According to r2SCAN+rVV10 and r2SCAN, SnInAsSe in P3m1 (remark: signs depend on the cell's orientation) has a piezoelectric matrix element e15 (stress-charge form) of 0.00 C/m2, a piezoelectric matrix element e22 (stress-charge form) of 0.05 C/m2, a piezoelectric matrix element e31 (stress-charge form) of 0.17 C/m2 and a piezoelectric matrix element e33 (stress-charge form) of -0.09 C/m2.